r²SCAN with HSE06 band edges predicts that Nb on Ti's site in Bi2Ti2O7 [C2/m] has an unpaired electron count at charge +1 of 0.00, an unpaired electron count at charge 0 of 1, an unpaired electron count at charge -1 of 0.00, an unpaired electron count at charge -2 of 1 and an unpaired electron count at charge -3 of 0.00.

r²SCAN+rVV10 with HSE06 band edges gives a missing Mg atom (VMg) in ordered Mg0.75Cd0.25Te [P-43m] (in the growth environment that most promotes this defect) (remark: further charges may be stable) a midgap formation energy of 1.49 eV.

DFT-HSE06 gives the Ti–vacancy complex (TiMg–VO) in magnesium monoxide (remark: Ti_Mg–v_O(+4) may not be converged) a complex binding energy (> 0 is attractive) for E_F at the VBM of -1.92 eV.

DFT-r2SCAN predicts that the monoclinic disilver carbonate (100) surface (2 O termination above 2 Ag, from the bulk band edges) has an IP of 5.42 eV.

DFT-r2SCAN predicts that FeCr2Te4 (iron chromium telluride) [C2/m] has a formation energy of -0.31 eV/atom.

r²SCAN+rVV10 with HSE06 band edges predicts that substitutional Fe on the In site (FeIn) in chalcopyrite In0.5Al0.5As has a zero-phonon line energy E_ZPL for capture of a hole by the defect with charge -1 of 0.93 eV, a Franck-Condon shift d_FC for capture of a hole by a center of charge -1 of 0.08 eV, a vertical emission energy for radiative hole capture by the -1 state of 0.85 eV and a free-to-bound emission linewidth at 300 K (hole capture in charge state -1) of 0.15 eV.

DFT-r2SCAN predicts that vacancy-assisted diffusion of substitutional Pd on Ta sites in bcc elemental tantalum has an E_m (3D) of 1.51 eV, an energy of the highest-lying transition state in which the impurity atom moves of 1.51 eV, an activation energy for diffusion (E_a) of 4.28 eV, a vacancy formation energy of 3.05 eV and a solute-vacancy binding energy (positive = attractive) of 0.27 eV.

r²SCAN with HSE06 band edges gives B on Dy's site in Dy2O3 [Ia-3] (site 8a at 0 0 0) a number of unpaired spins in the +4 charge state (4f electrons not counted) of 0.00, a number of unpaired spins in the +1 charge state (4f electrons not counted) of 1, a number of unpaired spins in the 0 charge state (4f electrons not counted) of 0.00 and a number of unpaired spins in the -1 charge state (4f electrons not counted) of 1.

r²SCAN+rVV10 with HSE06 band edges predicts that Ru at an interstitial site (Ru_i) in 2H-tungsten(IV) selenide has a (2-/1-) thermodynamic transition level above the valence band edge of 1.21 eV and a (2-/1-) thermodynamic transition level below the conduction band edge of 0.30 eV.

DFT-HSE06 predicts that the ordered Ge0.4375Si0.5625 (1-20) surface [P1] (Ge3Si5 termination above Ge4Si4, from the bulk band edges) has a conduction band minimum below the vacuum level of 4.15 eV.

DFT-r2SCAN predicts that the silver cobalticyanide (10-10) surface [P-31m] (half a plane of Ag termination above 2 N, from the bulk band edges) has a conduction band minimum below the vacuum level of 3.21 eV.

r²SCAN with HSE06 band edges gives substitutional Cr on the Ga site (CrGa) in monoclinic digallium trisulfide (site at 0.16 0.4 0.49, multiplicity 4, Wyckoff letter a) a (0/1+) thermodynamic transition level above the valence band edge of 0.63 eV, a (0/1+) thermodynamic transition level below the conduction band edge of 2.31 eV, a (1-/0) thermodynamic transition level above the valence band edge of 1.65 eV, a (1-/0) thermodynamic transition level below the conduction band edge of 1.30 eV, a (2-/1-) thermodynamic transition level above the valence band edge of 2.82 eV and a (2-/1-) thermodynamic transition level below the conduction band edge of 0.13 eV.